DFT results

crystal; space group; case; functional; remark; surface energy γ [J/m2]
Cu3AlS4 (copper aluminum sulfide); I-42m, tetragonal; (112) surface plane; DFT (r2SCAN); -; 0.6
Pb12Bi2Se15 (lead bismuth selenide); R-3m, rhombohedral; (0001) surface plane; r²SCAN+rVV10; -; 0.1
Ba3Sb; C2/m; (20-1) surface; r²SCAN+rVV10; -; 0.5
Cd2InAsS2 (110); Cmc2_1, orthorhombic; -; DFT (r2SCAN); -; 0.4
Ba3Sr3Ag4Te14 (barium strontium silver telluride); P6_3/m, hexagonal; (11-22) surface plane; r²SCAN+rVV10; -; 0.5
Nd2Zn6Ge3 (neodymium zinc germanide); P-62m, hexagonal; (21-31) surface plane; DFT (r2SCAN); -; 1.1
Zr2TiO6 (zirconium titanium oxide); P2_1/c, monoclinic; (100) surface plane; DFT (r2SCAN); -; 1.3
Ta2W2B (tantalum tungsten boride); Cmcm, orthorhombic; (111) surface plane; DFT (r2SCAN); -; 3.3
Ca3Mg3Al4C4O4 (0001); R-3m, rhombohedral; -; DFT (r2SCAN); -; 1.4
CaYbSi; F-43m; (111) surface; r²SCAN+rVV10; -; 0.7
stannite Cu2HgSiTe4; I-42m; (001) surface; DFT (r2SCAN); may be polar; 0.8
cubic perovskite barium stannate (211); -; -; DFT (r2SCAN); -; 1.4
CoBe2; P-62m; (21-30) surface; DFT (r2SCAN); perhaps lowered by a distortion; 2.2
KBe4AlAsP3; Imm2; (001) surface; r²SCAN+rVV10; may be polar; 1.1
MgBe3Se4 (magnesium beryllium selenide); P-43m, cubic; (331) surface plane; r²SCAN+rVV10; may be polar; 0.8
CsTlBr3 (cesium thallium bromide); Fm-3m, cubic; (311) surface plane; r²SCAN+rVV10; -; 0.2
Hg2Ni3O8 (mercury nickel oxide); C2/m, monoclinic; (201) surface plane, without spin polarization; r²SCAN+U; -; 1.4
CaMnAlF7 (calcium manganese aluminum fluoride); P2/m, monoclinic; (101) surface plane; DFT-PBEsol; -; 0.5
intermetallic Ta5NbRe4 (110); P4/mmm, tetragonal; -; DFT (r2SCAN); -; 3.2
orthorhombic dicobalt phosphide (110); -; -; DFT (r2SCAN); -; 2.0
CsK8Br (cesium potassium bromide); R3m, rhombohedral; (01-18) surface plane; r²SCAN+rVV10; -; 0.2
trigonal magnesium arsenide (10-11); -; -; r²SCAN+rVV10; -; 0.7
TiSn5O12 (titanium tin oxide); Pc, monoclinic; (100) surface plane; DFT (r2SCAN); -; 1.4
K2SnSi3O9·H2O; P21/c; (10-2) surface; DFT (r2SCAN); -; 1.1
Ag2Bi4WO10; Pc; (310) surface; r²SCAN+rVV10; -; 0.8
Y3Ta3NiOsIr4Sb6 (132); Pmm2, orthorhombic; without spin polarization; DFT (r2SCAN); may be polar; 1.7
Mg4Si6O6N6Te (100); P-43m, cubic; -; DFT (r2SCAN); may be polar; 1.9
Li3MgGeP3 (010); Cc, monoclinic; -; DFT (r2SCAN); -; 0.7
FeCr3O6 (iron chromium oxide); R3, rhombohedral; (01-12) surface plane; r²SCAN+U; -; 1.6
SrOsRhP2 (strontium osmium rhodium phosphide); I-4m2, tetragonal; (001) surface plane; DFT (r2SCAN); -; 0.8
HgAl2Te4; I-4; (102) surface; DFT (r2SCAN); -; 0.4
CaIn5Pb2; P4/mmm; (113) surface; DFT (r2SCAN); -; 0.4